Simulation summary

bare CoSi2(111), ending in a Si-Co-Si trilayer, ordered monolayer of the thiol C6H6S (R-SH → RS* + ½ H2, R = phenyl), packing density 3.28 molecules/nm², 2 per supercell / rev-vdW-DF2 (remark: this kind of calculation missed its lab check) / monolayer thickness (from the uncoated surface's top atom to the molecules', not counting H) 4.5 Å
unpassivated β-Si₃N₄ (0001) surface, etch step Br2(g) → Br (on 1 N and 1 Si) + Br (on 1 Si) (Br2 breaking its Br-Br bond), lateral cell size: 1.50 nm² / r2SCAN+rVV10 (remark: the surface is metastable, as it has a lower form; charges from the smooth valence density) / total Bader charge of the atoms that came from the gas (at the transition state) -0.07 e / total Bader charge of the atoms that came from the gas (with the products adsorbed) -0.64 e
amorphous Ta2O5 with 4.7 OH per nm², C atom (bonded to H and 2 C; one of 5 alike) of intact adsorbed aniline, coverage 0.79 per nm² / HSE06 ΔSCF on r2SCAN+rVV10 geometries (remark: its lab check passed, but had no case like this; one small patch, and a learned potential made the glass; the surface is metastable, as it has a lower form) / core-level C 1s binding energy (from the vacuum level of the adsorbate-free surface, calibrated to one measured line) 289.56 eV
ZB indium phosphide, Be_In–Sn_In complex, charge 0, Cs symmetry, atom: the defect's Be, with 4 P as neighbours / r2SCAN meta-GGA / on-site force constant (stiffest axis, with all other atoms held) 6.08 eV/Å² / on-site force constant (middle axis, with all other atoms held) 5.79 eV/Å² / on-site force constant (softest axis, with all other atoms held) 4.74 eV/Å²
a bilayer of SnSSe (S-Sn-Se from the bottom) on ZrSe2 in AbC AbC stacking, sites lettered from the bottom, anions in capitals, strained to a common lattice / DFT-LDA (remark: not checked against measurements; rough, as the gap is nearly or fully closed) / interlayer spacing between the facing atomic planes 2.708 Å / electrostatic potential step (vacuum above minus below) 148.3 mV / interlayer shear mode of rigid layers 21.7 cm-1 / interlayer breathing mode of rigid layers 35.9 cm-1
HfZrO₄ (HZO) in Pc, Sc_Hf–Y_Zr complex, polar orthorhombic phase, Hf and Zr in alternate (001) planes, charge 0, atom: Y with 7 O at 2.19 to 2.36 Å, part of the defect / PBEsol ΔSCF on r2SCAN geometries (remark: such values missed their lab check, which had only other elements) / core-level Y 3d binding-energy shift (relative to Y on Hf's site at charge -1) 0.32 eV
A-lanthana, point defect Sn_La, overall spin moment 0 μB when the defect charge is +1, 1 μB when it is 0, metastable arrangement when it is 0 / r2SCAN meta-GGA (remark: one charge is never the lowest (negative U); from an extrapolated curve; such values missed their lab check) / relaxation energy (charge 0, from the geometry of charge +1) 1.90 eV
the reaction CH2NN* → CH2* + N2* on Pt(111) / optB88-vdW//rev-vdW-DF2 (remark: not checked against measurements) / reaction energy (each species adsorbed separately) -0.85 eV
silylated α-cristobalite SiO₂(101) (OSiMe3 coverage 2.4 nm⁻², OH coverage 2.4 nm⁻²), band of the rock of CH3 bonded to Si (mixed with the Si-C stretch of CH3 bonded to Si; the 3rd highest in wavenumber of 3 such; one mode per cell) at the reacting site before the step O-H* + HfCl4 → O-HfCl3* + HCl, slab model with a cell area of 1.6 nm² / rev-vdW-DF2 (remark: such values missed their lab check in r2SCAN+rVV10; one of several forms of this termination) / harmonic wavenumber 683 cm-1
aqueous Al–P oxidation reaction between H₂O₂ and the Al(OH)₂(H₂O)–PH₂ molecular cluster model of AlP, extra explicit H2O: 3, etchant: 1 mol/L, reaction type: multistep oxidation / r2SCAN-D4/SMD//B3LYP-D4 (remark: this method missed its lab check; includes the metal's uptake of water; the metal may hold too few waters) / Gibbs energy of the reactant complex relative to the separated reactants (25 °C) -20.6 kJ/mol / Gibbs energy of the first transition state relative to the separated reactants (H transfer, 25 °C) 14.3 kJ/mol / Gibbs energy of the first intermediate relative to the separated reactants (with the bond whole and no new group other than water on the metal, 25 °C) -31.8 kJ/mol / Gibbs energy of the second transition state relative to the separated reactants (Al-O forms, 25 °C) -25.8 kJ/mol / Gibbs energy of the second intermediate relative to the separated reactants (with the bond whole and a new group other than water on the metal, 25 °C) -42.6 kJ/mol / Gibbs energy of the third transition state relative to the separated reactants (2 H transfers, 25 °C) -37.0 kJ/mol
S_Si close to the Si₄O₅N₂–Si(001) interface, 2.9 Å deep in Si, measured from interface 1 / HSE06 hybrid DFT (remark: one site in one model; this method missed its lab check) / transition level above valence band of Si (+2/+1) 0.26 eV / transition level above valence band of Si (+1/0) 0.89 eV
bare rutile TiO2(110), C atom (in C2H3O2; bonded to 2 O and C) of reacted acetic acid (split into C2H3O2 (on Ti) and H (on O)), coverage 0.87 per nm² / PBEsol ΔSCF on r2SCAN+rVV10 geometries (remark: other products may be lower; less sure, as electrons probably drifted into a level that the hole pulls down) / core-level C 1s binding energy (from the vacuum level of the adsorbate-free surface, calibrated to one measured line) 294.37 eV
cubic indium(III) oxide, Mg_In–Zn_In complex, charge -1, spin 1/2, on the In site with 6 O at a mean 2.18 Å and the In site with 6 O at a mean 2.19 Å, about C1 symmetry, nucleus: In with 6 O at 2.15 to 2.20 Å, 2.17 Å from the atom with the most spin / DD-PBE0 on HSE06 geometries (remark: this charge is never the stable one) / quadrupole coupling eQVzz/h of ¹¹⁵In -124 MHz / net spin on the atom (in its Voronoi cell) -0.008 electrons
zinc-blende ZnSe in F-43m, Ba on Zn's site / HSE06 hybrid DFT (remark: a charge may not be stable; the host's gap may be too narrow) / transition level above valence band (+2/+1) 0.16 eV / transition level below conduction band (+2/+1) 2.26 eV / transition level above valence band (+1/0) 0.18 eV / transition level below conduction band (+1/0) 2.24 eV
Pd₂Si (palladium silicide) in P-62m, point defect Cd_Si, most favorable crystallographically distinct site, rich conditions limited only by the pure elements or spontaneous vacancies, no other intermetallics or compounds included / r2SCAN meta-GGA (remark: not checked against measurements) / solution energy (Pd-rich, Cd from bulk Cd) -1.11 eV / solution energy (Si-rich, Cd from bulk Cd) 0.97 eV
Ga dangling bond with two As and one O back-bond near the Al₂O₃/cation-terminated In₀.₅Ga₀.₅As(001) interface, 0.5 Å into the In0.5Ga0.5As from interface 2, the lower cation-terminated (001) face of In0.5Ga0.5As against Al2O3, total charge 0, reaction: Ga-H + NH3 → Ga-NH2 + H2 / HISS (remark: one path at one site in one model; not checked against measurements) / forward barrier 1.65 eV / reverse barrier 1.30 eV / reaction energy (final less initial state) 0.35 eV
Mo(C₆H₆)(CO)₃* → Mo(CO)₃* + C₆H₆* on CO/Mo(110) (CO precoverage = 9.1 nm⁻²), periodic surface cell of 1.75 square nanometres / harmonic transition-state theory on RPBE//rev-vdW-DF2 (remark: only an estimate, as no saddle converged; may be too fast, as any rise to the separated fragments isn't counted) / log10 of the forward rate constant in s⁻¹ (200 °C) -51.8 / log10 of the forward rate constant in s⁻¹ (300 °C) -40.5 / log10 of the forward rate constant in s⁻¹ (400 °C) -32.5 / log10 of the reaction probability per collision from the gas (300 °C, if the layer doesn't block it) -52.7
InAlP₂ (P-4m2) with Ge replacing 1.56% of the P atoms, i.e. 3.4×10²⁰ Ge atoms per cm³, neutral dopants arranged periodically in an ordered alloy, fixed undoped r2SCAN cell, without spin-orbit interaction / LAK on r2SCAN geometries (remark: not checked against measurements) / calculated mean energy of the minority-spin impurity band in the gap (above the valence band edge) 0.67 eV / calculated bottom of the minority-spin impurity band in the gap (above the valence band edge) 0.57 eV / calculated top of the minority-spin impurity band in the gap (above the valence band edge) 0.80 eV / filling of the minority-spin impurity band in the gap 0.0 % / share on Ge of the minority-spin impurity band in the gap 28 % / share on Ge's neighbors of the minority-spin impurity band in the gap 29 %
ZrSi₂ (zirconium disilicide) in Cmcm, Os diffusing interstitially, c < a < b setting / r2SCAN meta-GGA / Bader charge of Os (at the transition state) -1.81 e / magnetic moment of Os (at the transition state) 0 μB / relaxation volume (at the transition state) 17.5 Å³ / shortest Os-Si distance (at the transition state) 2.29 Å / shortest Os-Zr distance (at the transition state) 2.79 Å
aqueous cleavage of the Si-O bond of Si(OSiH3)2(SiH3)-OSiH3 (a cluster model of silicon's native oxide) by H3PO4, associative pathway, 3 additional explicit waters, etchant concentration 1 mol/L / ωB97M-V/SMD//B3LYP-D4 (remark: this method missed its lab check) / electronic energy of the reactant complex relative to the separated reactants -37.3 kJ/mol / electronic energy of the first transition state relative to the separated reactants (Si-O forms) -11.0 kJ/mol / electronic energy of the intermediate relative to the separated reactants (adduct) -10.0 kJ/mol / electronic energy of the second transition state relative to the separated reactants (Si-O breaks and H transfer) 3.9 kJ/mol / electronic energy of the product complex relative to the separated reactants -42.1 kJ/mol
gaseous BClBr2, name: dibromochloroborane / binary-encounter-Bethe (BEB) theory on Hartree-Fock orbitals with an ωB97M-V threshold (remark: this method missed its lab check) / peak total electron-impact ionization cross section 12.0 Å²
pristine AlN(10-10), ordered monolayer of the phosphonic acid C2H7O3P (R-PO(OH)2 → RPO3H* + H*, R = ethyl, H* on a surface anion), packing density 4.32 molecules/nm², 2 per supercell / rev-vdW-DF2 (remark: not checked against measurements; protons moved, so the layer isn't quite the equation's product; the molecules pull a cation off the surface, and may etch it) / reaction energy per molecule (from the uncoated surface and the gas, negative if favourable) -5.75 eV / reaction energy per area (from the uncoated surface and the gas, negative if favourable) -24.8 eV/nm²
gaseous Al(OAc)3, name: tris(acetato)aluminium / G0W0@ωB97X-D3(BJ)//ωB97X-D3(BJ) (remark: not checked against measurements) / binding energy of occupied level 8 (counted from the highest, with levels of like energy grouped) 16.1 eV / binding energy of occupied level 9 (counted from the highest, with levels of like energy grouped) 16.4 eV / binding energy of occupied level 10 (counted from the highest, with levels of like energy grouped) 16.6 eV / binding energy of occupied level 11 (counted from the highest, with levels of like energy grouped) 16.9 eV / binding energy of occupied level 12 (counted from the highest, with levels of like energy grouped) 17.3 eV / binding energy of occupied level 13 (counted from the highest, with levels of like energy grouped) 18.7 eV
clean Cu(111) surface, gain peak (mostly the C-C stretch of CH bonded to two C and Ru) in the infrared difference spectrum (after less before, reacting groups only, field normal to the surface, 20 cm-1 line width) of the step RuCp2 → Ru(C5H5)* + C5H5*, slab model with a cell area of 0.9 nm² / r2SCAN+rVV10 (remark: not checked against measurements; the product may have lower forms) / infrared intensity gained (per cell, as that of one line of the same height) 9.3 km/mol
zinc and tin co-doped GaN, rocksalt phase, at 25% and 25% of the cation sites, respectively, σ = 0, single SQS configuration, Ga₂₄Zn₁₂Sn₁₂N₄₈ / r2SCAN meta-GGA (remark: not checked against measurements) / lattice constant a 4.451 Å
the product complex of the gas-phase reaction Mo(N(CH3)2)4 + cyclo[NHSiH2NHSiH2] → Mo(cyclo[NSiH2NHSiH2])(N(CH3)2)3 + HN(CH3)2, singlet; second reactant: a molecular model of a silazane ring of two Si; surface modeled: silicon nitride / PW6B95-D3(BJ)//ωB97X-D3(BJ) (remark: not checked against measurements; a structure keeps a stray imaginary mode) / enthalpy at 298 K relative to the separated reactants -43.3 kJ/mol
hydroxylated m-ZrO₂(-111) slab with 4.5 bridge-bonded OH per nm² of surface, surface Zr atom (bonded to 6 O, and to I of the adsorbate; 1.5 Å below the adsorbate-free surface's top heavy atom; one of 2 alike) beside intact adsorbed HfI4, surface concentration Γ = 0.75 nm⁻² / HSE06 ΔSCF on r2SCAN+rVV10 geometries (remark: its lab check passed, but had no case like this; its calibration, in a metal, may not carry over; a bond of the surface opens; less sure for a transition metal in a compound) / core-level Zr 3d5/2 binding energy (from the vacuum level of the adsorbate-free surface, calibrated to one measured line) 186.21 eV
nitrided 4H-SiC/SiO₂ stack with (0001) and (000-1) interfaces, C atom (bonded to 1 H at 1.09 Å and 3 Si at 1.99 to 2.02 Å; 2.9 Å from the defect's centre; 0.9 Å into the amorphous SiO2 from the interface at the Si face (0001) of 4H-SiC) at interstitial H (charge -1; 0.7 Å into the amorphous SiO2 from the interface at the Si face (0001) of 4H-SiC) in a stack / HSE06 ΔSCF (remark: atoms' shifts narrowly missed their lab check; one small model of the interface) / core-level C 1s binding-energy shift (relative to the same atom without the defect) -1.21 eV
pristine (001) surface of β-Mo₂N, ordered monolayer of the thiol C12H26S (R-SH → RS* + ½ H2, R = dodecyl), packing density 3.69 molecules/nm², 2 per supercell / rev-vdW-DF2 (remark: not checked against measurements; r2SCAN+rVV10's magnetism here may be an artefact; the uncoated surface has a lower, rebuilt form) / reaction energy per molecule (from the uncoated surface and the gas, negative if favourable) -3.03 eV / reaction energy per area (from the uncoated surface and the gas, negative if favourable) -11.2 eV/nm²
hydroxylated α-Al₂O₃(0001) (15.3 bridging OH/nm²), Al atom (bonded to 3 Cl, and to 3 O of the surface) of intact adsorbed Al2Cl6, surface concentration Γ = 0.73 nm⁻² / PBEsol ΔSCF on r2SCAN+rVV10 geometries (remark: not checked against measurements; partly dissociated, with a bond stretched by over 18%) / core-level Al 2p3/2 binding-energy shift (relative to Al bonded to 4 Cl in gaseous Al2Cl6) -3.55 eV
an extra Mo atom in amorphous Zn2SiO4, charge +3, mean over cells / HSE06 on r2SCAN geometries (remark: not checked against measurements; a learned potential made the glass) / barrier to migrate 10 Å from its lowest site 3.34 eV
cubic diamond (carbon), As_C–v_C complex, total spin moment of 1 μB in the 0 charge state and 0 μB in the -1 charge state / HISS / mass-weighted displacement ΔQ between the charge states (0/-1) 0.27 amu^½ Å / largest displacement of an atom between the charge states (0/-1) 0.04 Å